Within r2SCAN, HfZr12Bi3 (Pmmm, No. 47) is found to have a number of electrons in occupied 6p states per Bi atom of 3.6 and a band center ε_6p − EF of occupied Bi states of -3.69 eV.
ZnGe(PO4)2 (C2/m, No. 12) was studied in r2SCAN, where its number of electrons in occupied 3p states per P atom equals 1.1, its band center ε_3p − E_VBM of occupied P states equals -5.74 eV, its number of electrons in occupied 2p states per O atom equals 5.1 and its band center ε_2p − E_VBM of occupied O states equals -3.44 eV.
Within r2SCAN, CaMg3Ta2N6 (C2/m, No. 12) is found to have a number of electrons in occupied 5d states per Ta atom of 2.7, a band center ε_5d − E_VBM of occupied Ta states of -3.61 eV, a number of electrons in occupied 2p states per N atom of 4.5 and a band center ε_2p − E_VBM of occupied N states of -2.50 eV.
FrAmO2(NO3)3 (R-3c, No. 167) was studied in r2SCAN, where its number of electrons in occupied 2p states per O atom equals 4.4 and its band center ε_2p − E_VBM of occupied O states equals -2.61 eV.
BaAuP (P2_13, No. 198) was studied in r2SCAN+rVV10, where its number of electrons in occupied 5p states per Ba atom equals 6.0, its band center ε_5p − E_VBM of occupied Ba states equals -13.57 eV, its number of electrons in occupied 5d states per Au atom equals 9.7, its band center ε_5d − E_VBM of occupied Au states equals -4.79 eV, its number of electrons in occupied 3p states per P atom equals 4.5 and its band center ε_3p − E_VBM of occupied P states equals -2.88 eV.
C16H16CuN2O10 (P-1, No. 2) was studied in r2SCAN+rVV10, where its number of electrons in occupied 2p states per N atom equals 1.8, its band center ε_2p − E_VBM of occupied N states equals -8.61 eV, its number of electrons in occupied 1s states per H atom equals 0.6, its band center ε_1s − E_VBM of occupied H states equals -5.74 eV, its number of electrons in occupied 3d states per Cu atom equals 9.2 and its band center ε_3d − E_VBM of occupied Cu states equals -2.16 eV.
Ti3V2O9 (C2/c, No. 15) was studied in r2SCAN+U, where its number of electrons in occupied 3d states per Ti atom equals 1.9, its band center ε_3d − E_VBM of occupied Ti states equals -4.85 eV, its number of electrons in occupied 3d states per V atom equals 3.1, its band center ε_3d − E_VBM of occupied V states equals -2.41 eV, its number of electrons in occupied 2p states per O atom equals 4.9 and its band center ε_2p − E_VBM of occupied O states equals -4.18 eV.
NaBa4Al2B8O18Br3 (P4_2nm, No. 102) was studied in r2SCAN, where its number of electrons in occupied 5p states per Ba atom equals 6.0, its band center ε_5p − E_VBM of occupied Ba states equals -11.54 eV, its number of electrons in occupied 3p states per Al atom equals 0.7, its band center ε_3p − E_VBM of occupied Al states equals -4.94 eV, its number of electrons in occupied 2p states per B atom equals 1.1 and its band center ε_2p − E_VBM of occupied B states equals -6.09 eV.